DFT results

Task: estimate the r2SCAN+SOC result for CaCuO2 (space group P4/mmm).
Answer: density of states within about 0.2 eV of the Fermi level 0.174 states/eV per atom

Task: estimate the GGA-PBEsol result for AlFeO3 (space group R3c) (remark: not the ground state).
Answer: density 4.678 g/cm³, mean distance to the nearest neighbour 1.893 Å, lattice constant a 4.937 Å, lattice constant c 13.20 Å and mean distance from the Al site to its 6 nearest neighbours 1.918 Å

Q: What does DFT-LDA give for monoclinic Ag<sub>2</sub>Te<sub>2</sub>Se (space group C2/m, #12)?
A: The density of states within about 0.2 eV of the Fermi level is 0.552 states/eV per atom.

Q: What does r²SCAN give for Cs2Lu2Bi2S (space group I4/mmm)?
A: The volume is 38 Å³/atom.

Task: estimate the PET-OMat-S (machine-learned potential) result for cubic IrRh<sub>3</sub> (space group Pm-3m, #221).
Answer: energy of formation 0.0 eV/atom

Task: estimate the r²SCAN result for rhombohedral Pd<sub>6</sub>Se (space group R-3m, #166).
Answer: computed band gap 0.0 eV

Task: estimate the DSH result for monoclinic C<sub>2</sub>ZnN<sub>2</sub>Te<sub>2</sub> (space group C2/m, #12) (pressurized to 0.5 GPa).
Answer: computed band gap 2.1 eV

Q: What does GGA-PBEsol give for 15R-zinc monosulfide?
A: The mean electron mass is 0.17 m_e.
Experimentally, ZnS (phase not stated) has an electron mass of 0.28 m_e (300 K).

Task: estimate the r²SCAN result for cubic AuSn (space group Pm-3m, #221).
Answer: density of states within about 0.2 eV of the Fermi level 0.409 states/eV per atom and energy relative to the P4/mmm structure -2.60 meV/atom

Task: estimate the HSE06+D3(BJ) result for C22H32Se4 (space group P-1).
Answer: computed band gap 2.3 eV

Task: estimate the r²SCAN result for cubic inverse perovskite Ca<sub>3</sub>GeO (biaxially strained by +2% in the (001) plane).
Answer: onset of strong absorption (10 per μm) 1.093 eV, reflectance at 589 nm 35.53 %, refractive index at 589 nm 3.339, extinction coefficient at 589 nm 1.374, refractive index at 193 nm 1.191 and extinction coefficient at 193 nm 1.491

Task: estimate the revM11 result for monoclinic ordered CsAuSe<sub>0.5</sub>S<sub>2.5</sub> (space group C2, #5).
Answer: computed band gap 7.7 eV

Q: What does evGW0@r2SCAN give for trigonal Pb<sub>5</sub>ZnS<sub>3</sub>Te<sub>3</sub> (space group P3m1, #156) (constrained to the Pb<sub>5</sub>CdS<sub>3</sub>Te<sub>3</sub> lattice)?
A: The computed smallest direct gap is 1.192 eV and the median energy of the optical transitions is 2.935 eV.

Q: What does HSE06+D3 give for 3R-Lu<sub>2</sub>CCl<sub>2</sub> (pressurized to 2 GPa)?
A: The change in volume is -5.138 %.

Q: What does DFT-LDA give for YTiF6 (space group Fm-3m)?
A: The volume is 17 Å³/atom.

Q: What does SCAN give for hexagonal close-packed vanadium metal?
A: The computed band gap is 0.0 eV.
Measurements on V (Im-3m) find a band gap of 0 eV (a metal, no gap).

Task: estimate the SOGGA result for La3Cd4 (space group Immm) (remark: doubtful: it includes the strain energy of another functional's geometry).
Answer: energy of formation -0.3 eV/atom

Q: What does r²SCAN give for orthorhombic Pb<sub>3</sub>SnSe<sub>3</sub>Te (space group Amm2, #38)?
A: The longest distance from Sn to its first shell of neighbours is 3.150 Å.

Q: What does r²SCAN give for tetragonal In<sub>4</sub>O<sub>3</sub> (space group I4/mmm, #139)?
A: The density is 7.333 g/cm³, the mean distance to the nearest neighbour is 2.401 Å, the lattice constant a is 4.953 Å, the lattice constant c is 9.365 Å and the mean distance from the In site to its first shell of neighbours is 2.453 Å.

Task: estimate the r²SCAN result for tetragonal Ga<sub>2</sub>Al<sub>4</sub>P<sub>3</sub>Sb<sub>3</sub> (space group P-4m2, #115) (biaxially strained by -3.6% in the (001) plane) (remark: doubtful).
Answer: hole mass (harmonic mean over directions) 0.219 m_e

Q: What does GGA-PBEsol give for Cr8Al (space group I4/mmm) (+1% uniaxial strain along [001])?
A: The density of states within about 0.2 eV of the Fermi level is 0.753 states/eV per atom, the energy relative to the unstrained cell is 1.459 meV/atom and the uniaxial stress, positive in tension is 4.054 GPa.

Task: estimate the MACE-MPA-0 (machine-learned potential) result for monoclinic Sc<sub>5</sub>NbRu<sub>8</sub>In<sub>2</sub> (space group P2/m, #10).
Answer: bulk modulus 153 GPa

Task: estimate the DFT-LDA result for trigonal SrZrTeO<sub>6</sub> (space group P312, #149) (pressurized to 9 GPa) (remark: doubtful).
Answer: hole mass (harmonic mean over directions) 5.883 m_e

Task: estimate the r²SCAN result for a 2D form of W<sub>3</sub>NbS<sub>7</sub>Se.
Answer: mean distance to the nearest neighbour 2.421 Å, height between the outermost atoms 3.313 Å, lattice constant a 3.249 Å, lattice constant b 11.27 Å and mean distance from the Nb site to its 6 nearest neighbours 2.497 Å